Computed values

At the r²SCAN+rVV10 level, the etch step *RuCl2 + *Cl → RuCl3(g) (the Ru is an adatom, and takes Cl from the terrace) on Ru(0001) with 6.0 Cl per nm² on its terrace (1.01 nm² cell) (remark: not checked against measurements) shows a reaction energy (to the adsorbed product in its lowest form found) of -0.17 eV.
According to optB88-vdW//r²SCAN+rVV10, the reaction MoO2Cl2 → MoO2Cl* + Cl* at a full inhibitor layer of isopropanol (bound by iPrOH → C3H7O* + ½ H2; 3.9 per nm²) on bare Mo(110) surface (1.54 nm² cell) (remark: not checked against measurements; the inhibitors move aside, over an unknown barrier) has a reaction energy (from the separated reactants to the adsorbed products) of -3.85 eV.